DFT results

| crystal | system | functional | remark | result |
|---|---|---|---|---|
| bare Ni(111) | surface Ni atom (bonded to 9 Ni, and to 2 C and Mo of the adsorbate; 0.1 Å above the adsorbate-free surface's top heavy atom) beside reacted Mo(CO)6 (split into C5MoO5 (on Ni) and CO (on Ni)), coverage 1.20 per nm² | r2SCAN ΔSCF on r2SCAN+rVV10 geometries | its lab check passed, but had no case like this; its calibration, in a metal, may not carry over; other products may be lower; about the mean of a spin-split line | core-level Ni 2p3/2 binding energy (from the Fermi level, calibrated to one measured line) 852.21 eV |
| pristine (010) facet of Pnma NiSi (smallest lattice constant b) | surface Ni atom (bonded to H and 4 Si, and to Si of the adsorbate; 0.2 Å above the adsorbate-free surface's top heavy atom) beside intact adsorbed SiH3(NEt2), areal coverage of 0.89 per square nanometer | r2SCAN ΔSCF on r2SCAN+rVV10 geometries | its lab check passed, but had no case like this; the thin slab distorts; the surface is metastable, as it has a lower form; its calibration, in a metal, may not carry over | core-level Ni 2p3/2 binding energy (from the Fermi level, calibrated to one measured line) 853.77 eV |
| Si(100)-(2×1) with two H atoms per dimer, one at each end | Ni atom (in C5H5Ni; bonded to 5 C, and to 3 Si of the surface) of the adsorbed product of the step Si-H* + NiCp2 → Si-Ni(C5H5)* + CpH, areal coverage of 0.85 per square nanometer | HSE06 ΔSCF on r2SCAN+rVV10 geometries | its lab check passed, but had no case like this; its calibration, in a metal, may not carry over; the product may have lower forms; less sure for a transition metal in a compound | core-level Ni 2p3/2 binding energy (from the vacuum level of the adsorbate-free surface, calibrated to one measured line) 858.31 eV |